At the revPBE level, an atomically thin sheet of zinc aluminum selenide shows a lowest q = 0 optical phonon frequency ν_opt (minus sign if imaginary) of 30.55 cm^-1.

At the PBE level, LiH2OCl (space group Cmcm) (-0.75% biaxial strain in the (100) plane) shows a lowest q = 0 optical phonon frequency ν_opt (minus sign if imaginary) of 92.09 cm^-1.

At the PBE level, rhombohedral CsLuS₂ (space group R3̄m, No. 166) shows a lowest q = 0 optical phonon frequency ν_opt (minus sign if imaginary) of 53.46 cm^-1, an ε∞ (isotropic average) of 5.078, a static refractive index n(0) averaged over directions of 2.253 and a birefringence n∥ − n⊥ relative to the optic axis of -0.145.

According to PBEsol, hexagonal ordered KCd₀.₅Zn₀.₅As (space group P6̄m2, No. 187) has a lowest q = 0 optical phonon frequency ν_opt (minus sign if imaginary) of 42.60 cm^-1.

At the LDA level, 1T-TiSe2 (space group P-3m1) shows a lowest q = 0 optical phonon frequency ν_opt (minus sign if imaginary) of 143.0 cm^-1.

According to SevenNet-0 (machine-learned potential), HfNbCN (space group P4/mmm) has a lowest q = 0 optical phonon frequency ν_opt (minus sign if imaginary) of 91.23 cm^-1.

At the PBE level, cubic Si₅C₃ (space group P4̄3m, No. 215) (biaxially strained by +3% in the (001) plane, cell otherwise fixed) shows a lowest q = 0 optical phonon frequency ν_opt (minus sign if imaginary) of 245.9 cm^-1.

At the PBEsol level, ScInN2 (space group P4/mmm) shows a lowest q = 0 optical phonon frequency ν_opt (minus sign if imaginary) of 150.9 cm^-1.

At the Buckingham (force field) level, anatase TiO2 (space group I41/amd) (+2% biaxial strain in the (001) plane, other dimensions held) shows a lowest q = 0 optical phonon frequency ν_opt (minus sign if imaginary) of 225.9 cm^-1.

At the PET-MAD-S 1.6 (machine-learned potential) level, antifluorite Li2Te (space group Fm-3m) shows a lowest q = 0 optical phonon frequency ν_opt (minus sign if imaginary) of 247.9 cm^-1.

At the PET-OMat-S (machine-learned potential) level, niccolite (nickel arsenide) (-1% isotropic strain within the (101̄0) plane) shows a lowest q = 0 optical phonon frequency ν_opt (minus sign if imaginary) of 120.8 cm^-1.

According to MACE-MPA-0 (machine-learned potential), an atomically thin sheet of manganese(II) bromide (in-plane εxx = εyy = +0.5%) has a lowest q = 0 optical phonon frequency ν_opt (minus sign if imaginary) of 70.66 cm^-1.

According to PBE, B2 ruthenium monosilicide (ε_[110] = -3%, uniaxial) has a lowest q = 0 optical phonon frequency ν_opt (minus sign if imaginary) of 167.8 cm^-1.

At the MACE-MPA-0 (machine-learned potential) level, hexagonal KYMo₂O₆ (space group P6̄m2, No. 187) shows a lowest q = 0 optical phonon frequency ν_opt (minus sign if imaginary) of -265.2 cm^-1.

At the PBE level, tetragonal TaVC₂ (space group P4/mmm, No. 123) shows a lowest q = 0 optical phonon frequency ν_opt (minus sign if imaginary) of 196.9 cm^-1.

At the PET-OMat-S (machine-learned potential) level, L10 NiFe (space group P4/mmm, No. 123) shows a lowest q = 0 optical phonon frequency ν_opt (minus sign if imaginary) of 203.7 cm^-1.

At the PET-OMat-S (machine-learned potential) level, cubic MnNiGeSn (space group F4̄3m, No. 216) shows a lowest q = 0 optical phonon frequency ν_opt (minus sign if imaginary) of 64.39 cm^-1.

According to PBEsol, trigonal ordered CdS₀.₂₅Se₀.₇₅ (space group P3m1, No. 156) has a lowest q = 0 optical phonon frequency ν_opt (minus sign if imaginary) of 27.93 cm^-1.

According to PBE, cubic LiMg₂Pt (space group Fm3̄m, No. 225) (biaxially strained by +2% in the (111) plane, cell otherwise fixed) has a lowest q = 0 optical phonon frequency ν_opt (minus sign if imaginary) of 131.9 cm^-1.

According to PBEsol, Ba2TiRuO6 (space group Fm-3m) has a lowest q = 0 optical phonon frequency ν_opt (minus sign if imaginary) of 137.4 cm^-1.

According to PBE, B3AsSb2 (space group I-4m2) has a lowest q = 0 optical phonon frequency ν_opt (minus sign if imaginary) of 117.5 cm^-1.

At the RPBE level, cuprite (cuprous oxide) (+1.6% isotropic strain within the (001) plane) shows a lowest q = 0 optical phonon frequency ν_opt (minus sign if imaginary) of 81.92 cm^-1.

At the CHGNet 0.3.0 (machine-learned potential) level, tetragonal chromium arsenate (space group I4̄, No. 82) (keeping the AlAsO₄ lattice) shows a lowest q = 0 optical phonon frequency ν_opt (minus sign if imaginary) of -154.0 cm^-1.

According to BLYP+D3, Sr2BrI3 (space group P3m1) has a lowest q = 0 optical phonon frequency ν_opt (minus sign if imaginary) of 29.60 cm^-1.